First-principles data

BaCrS2 (P4/nmm), +3% biaxial strain in the (001) plane, other dimensions held by r2SCAN+SOC => density of states within about 0.2 eV of the Fermi level 0.159 states/eV per atom, largest spin moment on one atom 3.663 μB, largest orbital moment on one atom, in size 0.021 μB
ScOCl (C2/m) by LDA => volume 16.9 Å³ per atom
Mg3Zn5S6Te2 (P3m1) by r2SCAN+rVV10+SOC => hole mass (harmonic mean over directions) 0.297 m_e
InAsF6 (R-3) by PBEsol => volume 15.3 Å³ per atom
Ni2PtAl3 (P3m1), biaxial ε∥ = -0.5%, (10-10) plane by PET-MAD-S 1.6 (machine-learned potential) => energy relative to the unstrained cell 0.560 meV/atom, mean in-plane stress, positive in tension -1.343 GPa
In2WO6 (I-42m) by PBEsol => lowest optical phonon at the zone centre (negative if imaginary) 71.18 cm⁻¹, mean electronic relative permittivity 4.505, long-wavelength refractive index (mean over directions) 2.122, birefringence (extraordinary less ordinary index) -0.045
YLuAl2O6 (P-3m1), -1% uniaxial strain parallel to [1-100] by HSE06 => theoretical smallest direct gap 5.724 eV
chalcopyrite CuBSe2 by r2SCAN => theoretical smallest direct gap 1.719 eV
Hg2MgZnSe4 (Aem2) by r2SCAN => formation energy -0.69 eV per atom
Ti2MoRh (Fm-3m) by RPA@r2SCAN => formation energy -0.49 eV per atom
AlInBi4Se8 (P2/m), +1% uniaxial strain parallel to [100] by r2SCAN-L => density of states within about 0.4 eV of the Fermi level 0.373 states/eV per atom
Zr2IrSi2 (Immm) by PET-OMat-S (machine-learned potential) => shear modulus (Hill average) 103.1 GPa, Young's modulus (Hill average) 258.1 GPa, Poisson's ratio (Hill average) 0.252, longitudinal speed of sound in a polycrystal 6.055 km/s, transverse speed of sound in a polycrystal 3.487 km/s, elastic Debye temperature 449.4 K
Sn2GeS6 (R-3), in the Sn2GeSe6 lattice by r2SCAN+rVV10 => mean distance to the nearest neighbour 2.516 Å, mean distance from the S site to its 3 nearest neighbours 2.576 Å
CoPt7 (Fm-3m) by HSE06 (remark: doubtful) => magnetic moment 0.62 μB per atom
Ge6H16O4P2 (P-1) by SevenNet-l3i5+D3(BJ) (machine-learned potential) (remark: without LO-TO splitting) => highest zone-center phonon 2815 cm⁻¹
C14H16Cl2N2O6 (P-1), biaxial ε∥ = -2.4%, (100) plane by DD-r2SCANH => theoretical smallest direct gap 4.119 eV
Na2TaNbO6 (Imm2) by r2SCAN => formation energy -2.84 eV per atom
calcite-type InBO3, -2% uniaxial strain parallel to [1-100] by r2SCAN => lattice constant a 4.785 Å, lattice constant c 15.64 Å, density 5.504 g/cm³, mean distance to the nearest neighbour 1.532 Å, shortest distance from In to its first shell of neighbours 2.157 Å, longest distance from In to its first shell of neighbours 2.181 Å; vs measured: unstrained InBO3 (G0_1 (calcite type), R-3c): a = 4.78, c = 15.49 Å
TiNi3 (Pmmn) by SevenNet-l3i5 (machine-learned potential) => shear modulus (Hill average) 56.62 GPa, Young's modulus (Hill average) 156.1 GPa, Poisson's ratio (Hill average) 0.378, longitudinal speed of sound in a polycrystal 6.032 km/s, transverse speed of sound in a polycrystal 2.668 km/s, elastic Debye temperature 395.0 K
Hf5Hg4Al (P4/mmm) by r2SCAN => density 14.20 g/cm³, mean distance to the nearest neighbour 3.018 Å, lattice constant a 3.072 Å, lattice constant c 21.33 Å, mean distance from the Hg site to its first shell of neighbours 3.181 Å
CaB2F8 (P-3m1) by LDA => electron effective mass 1.02 electron masses
Ag3Zn2F7 (I4/mmm), at 16 GPa by PET-MAD-S 1.6 (machine-learned potential) => volume 11.5 Å³ per atom
U3O8 (P-62m), relaxed from P-62m by optB86b-vdW+U => largest spin moment on one atom 0.764 μB
C3H20Cl2N2O5Pt (P-1), pressure: 0.5 GPa by r2SCAN+D3(BJ) => lowest optical phonon at the zone centre (negative if imaginary) -129.3 cm⁻¹
CaAg2Se4 (I4_1/a) by HSE06 => theoretical band gap 0.00 eV
La3NbO7 (Pnma), biaxial ε∥ = -2.4%, (100) plane by PBEsol => hole mass (harmonic mean over directions) 2.112 m_e, energy relative to the unstrained cell 10.27 meV/atom, mean in-plane stress, positive in tension -4.698 GPa
AlB2-type TiB2 by LAK => density of states within about 0.2 eV of the Fermi level 0.137 states/eV per atom
Li2ScRuO6 (Fm-3m) by r2SCAN => density of states within about 0.2 eV of the Fermi level 0.318 states/eV per atom
Sc4GaC2Pb (P-6m2) by PBEsol => volume 17.5 Å³ per atom
GaAl2P3 (P3m1), -0.8% uniaxial strain parallel to [0001] by PBEsol => theoretical band gap 1.39 eV
Zn2VSe4 (I-4), -1.2% biaxial strain in the (001) plane by r2SCAN => strain normal to the (001) plane 1.389 %
BaSrTi2O6 (Pmm2) by SevenNet-l3i5+D3(BJ) (machine-learned potential) => formation energy -3.21 eV per atom